DFT results

Calculations on Zn4AuRh in Immm with DFT-r2SCAN yield an Au-site Vzz of -27.7 ×10²¹ V/m², an electric field gradient asymmetry η at the gold nucleus of 0.25, a modulus of the gold nuclear quadrupole coupling e²Qq/h of 366 MHz and a highest-frequency Au NQR line of 185 MHz.

Calculations on AuPd2BaP in P4/nmm with DFT-r2SCAN yield an Au-site Vzz of -29.4 ×10²¹ V/m² and an electric field gradient asymmetry η at the gold nucleus of 0.00.

With DFT-r2SCAN, we obtain for InAuPt2Ba8 in P2/m a Pt-site Vzz of -6.39 ×10²¹ V/m², an electric field gradient asymmetry η at the platinum nucleus of 0.18, an Au-site Vzz of -14.0 ×10²¹ V/m², an electric field gradient asymmetry η at the gold nucleus of 0.70, a modulus of the gold nuclear quadrupole coupling e²Qq/h of 186 MHz and a highest-frequency Au NQR line of 100 MHz.

With DFT-r2SCAN, we obtain for ZnIr2B2 in I4/mmm an Ir-site Vzz of -9.58 ×10²¹ V/m², an electric field gradient asymmetry η at the iridium nucleus of 0.00, a modulus of the iridium nuclear quadrupole coupling e²Qq/h of 189 MHz and a highest-frequency Ir NQR line of 94.5 MHz.

With DFT-r2SCAN, we obtain for Ir2Np in Fd-3m an Ir-site Vzz of -25.7 ×10²¹ V/m², an electric field gradient asymmetry η at the iridium nucleus of 0.00, a modulus of the iridium nuclear quadrupole coupling e²Qq/h of 507 MHz and a highest-frequency Ir NQR line of 253 MHz.

With DFT-r2SCAN, we obtain for SnAuSr in C2/m an Au-site Vzz of 16.6 ×10²¹ V/m² and an electric field gradient asymmetry η at the gold nucleus of 0.32.

With r²SCAN+rVV10, we obtain for Os2AgF12 in P-1 an Os-site Vzz of -6.40 ×10²¹ V/m², an electric field gradient asymmetry η at the osmium nucleus of 0.76, a modulus of the osmium nuclear quadrupole coupling e²Qq/h of 133 MHz and a highest-frequency Os NQR line of 72.6 MHz.

Calculations on Au2Ag2Ba7 in Imm2 with DFT-r2SCAN yield an Au-site Vzz of -10.6 ×10²¹ V/m², an electric field gradient asymmetry η at the gold nucleus of 0.69, a modulus of the gold nuclear quadrupole coupling e²Qq/h of 141 MHz and a highest-frequency Au NQR line of 75.6 MHz.